WC run on Al₄CoIr₂ (No. 166), (0001) surface, slab thickness = 19.9 Å finished: electronic DOS in a window of about ±0.2 eV centered on the Fermi energy = 0.514 states/eV per atom
r²SCAN run on MgH₂OCl₂ (No. 62), (100) surface, slab thickness = 4.4 Å finished: ionization energy = 7.56 eV
N12-SX run on HgCd₂S₃ (No. 36), (010) surface, slab thickness = 10.8 Å finished: electron affinity χ = 4.12 eV
r²SCAN run on In₂ScY₂ (No. 127), (100) surface, slab thickness = 3.9 Å finished: surface energy per unit area = 1.40 J/m²
r²SCAN run on AuPd₃La₂P₄ (No. 21), P-site Se (site 2 of 3), 1 out of 12 finished: electronic DOS in a window of about ±0.4 eV centered on the Fermi energy = 0.364 states/eV per atom
r²SCAN run on Al₄NiSc (No. 11), (110) surface, slab thickness = 3.8 Å (remark: doubtful) finished: electronic DOS in a window of about ±0.2 eV centered on the Fermi energy = 0.622 states/eV per atom
r²SCAN+SOC run on FrCrSe2 (R3m), (11-20) surface, 5.8 Å film finished: surface energy per unit area = 0.36 J/m²
HSE run on RuSeTe (P213) finished: lattice parameter a = 6.171 Å, crystal density = 8.697 g/cm3, mean NN distance = 2.554 Å, minimum interatomic distance = 2.531 Å